Calculated properties

Q: What does GGA-PBEsol give for Hf3ZrN2 (Amm2) (on the lattice of ZrTi3N2)?
A: The DOS within ~0.2 eV of E_F is 0.459 states/eV per atom.

Q: What does r²SCAN give for WNb3C3 (R3m)?
A: The DOS within ~0.2 eV of E_F is 0.355 states/eV per atom.

Q: What does rMS-RPBEl give for Sc2IrPd (P4/mmm)?
A: The DOS within ~0.2 eV of E_F is 0.450 states/eV per atom and the mean carrier speed at the Fermi energy is 5.887 10⁵ m/s.

Q: What does GGA-PBEsol give for PdGe2 (Pnnm)?
A: The DOS within ~0.2 eV of E_F is 0.343 states/eV per atom.

Q: What does r²SCAN give for Ti2BC (Amm2)?
A: The DOS within ~0.2 eV of E_F is 0.348 states/eV per atom and the mean carrier speed at the Fermi energy is 4.517 10⁵ m/s.

Q: What does rev-vdW-DF2 give for Zr3C2N (P-3m1)?
A: The DOS within ~0.2 eV of E_F is 0.180 states/eV per atom.

Q: What does LDA give for TiNbSe4 (P2/m)?
A: The DOS within ~0.2 eV of E_F is 0.489 states/eV per atom.

Task: estimate the HSE result for B2 RhAl (Pm-3m) (ε_biax = -2% in the (110) plane).
Answer: DOS within ~0.2 eV of E_F 0.170 states/eV per atom, mean carrier speed at the Fermi energy 7.934 10⁵ m/s, elastic strain energy 14.60 meV atom⁻¹ and half-trace of the in-plane stress tensor (compression negative) -9.473 GPa

Q: What does rev-vdW-DF2 give for Zr2TaSiC4 (P3m1) ((11-20) biaxial strain, ε_∥ = +3%, ε_⊥ = 0)?
A: The DOS within ~0.2 eV of E_F is 0.416 states/eV per atom.

Task: estimate the revTPSS result for ScZrRuRh (F-43m).
Answer: DOS within ~0.2 eV of E_F 0.340 states/eV per atom

Q: What does rVV10 give for Na2Ga2S3Se (R3m) (on the lattice of In2Ga2S3Se)?
A: The DOS within ~0.2 eV of E_F is 0.754 states/eV per atom.

Task: estimate the LDA result for TiPd2 (I4/mmm) (+3% [100] uniaxial strain).
Answer: DOS within ~0.2 eV of E_F 0.556 states/eV per atom, mean carrier speed at the Fermi energy 3.715 10⁵ m/s and uniaxial stress (tension positive) -2.723 GPa

Task: estimate the rSCAN result for LaScRu (P4/nmm).
Answer: DOS within ~0.2 eV of E_F 0.709 states/eV per atom

Q: What does SCAN give for YScCuNi (F-43m)?
A: The DOS within ~0.2 eV of E_F is 0.698 states/eV per atom and the mean carrier speed at the Fermi energy is 4.945 10⁵ m/s.

Q: What does optPBE-vdW give for Pt2Se3Te (P3m1) (+2% [1-100] uniaxial strain)?
A: The DOS within ~0.2 eV of E_F is 0.316 states/eV per atom, the elastic strain energy is 2.822 meV atom⁻¹ and the uniaxial stress (tension positive) is 2.018 GPa.

Task: estimate the GGA-PBEsol result for Pb2SiGe2 (Cm).
Answer: DOS within ~0.2 eV of E_F 0.178 states/eV per atom, Voigt–Reuss–Hill shear modulus 21.22 GPa, VRH-averaged elastic modulus E 55.37 GPa, Poisson's ratio (Voigt–Reuss–Hill average) 0.304, longitudinal sound speed in the polycrystalline material 3.318 km s⁻¹ and polycrystalline shear wave velocity 1.759 km s⁻¹